Computed values

[PBE] Ir1 K4 O6 Ru1 [C2, No. 5]: average distance from the K site to its 6 nearest neighbors = 2.676 Å
[PBE] ordered K₀.₅Li₀.₅NbO₃ [R3, No. 146] (remark: doubtful): average distance from the K site to its 6 nearest neighbors = 2.752 Å